Simulation summary

| Formula | Space group | Method | Speed of sound (shear waves, polycrystal) [km/s] | Debye temperature (elastic) [K] |
|---|---|---|---|---|
| rhombohedral ordered Mo0.25W0.75Se3 | #148 | PET-OMAD-S (machine-learned potential) | 2.397 | 284.2 |
| tetragonal Al2ZnNiEu | #107 | DFT (PBEsol) | 2.394 | 305.2 |
| tetragonal Sn2In5MgNi4 | #111 | PET-OMat-S (machine-learned potential) | 2.078 | 254.9 |
| triclinic ordered Al2Te0.5S2.5 | #1 | DFT (PBEsol) | 2.789 | 325.4 |
| monoclinic Zr3Hf3As3P2N | #8 | PET-OMAD-S (machine-learned potential) | 3.108 | 395.2 |
| tetragonal ordered Rb0.5K0.5CdCl2Br | #139 | DFT (PBEsol) | 1.914 | 207.6 |
| Ag2HgSiTeSe3 | Pmn21 | MACE-MPA-0 (machine-learned potential) | 1.405 | 154.5 |
| monoclinic ordered GdCoSi1.5Ge1.5 | #5 | MACE-MPA-0 (machine-learned potential) | 2.954 | 381.9 |
| HfB | Cmcm | r2SCAN meta-GGA | 3.812 | 532.9 |
| LaY3P4 | Pm-3m | DFT (PBEsol) | 3.464 | 400.5 |
| tetragonal Rh2FeMn3 | #123 | DFT (PBEsol) | 3.296 | 472.8 |
| orthorhombic HfSi3C4 | #38 | DFT (PBEsol) | 4.014 | 587.9 |
| cubic PtCo3Si8 | #221 | HSE06 hybrid DFT | 2.679 | 382.2 |
| monoclinic ordered Zn0.5Hg0.5Se | #8 | DFT (PBEsol) | 1.666 | 189.6 |
| monoclinic CdZn2Pd3Mg3Ba3 | #8 | MACE-MPA-0 (machine-learned potential) | 1.677 | 183.8 |
| Ba2Ag2Bi2Se5S | Pm | MACE-MPA-0+D3(BJ) (machine-learned potential) | 1.722 | 188.5 |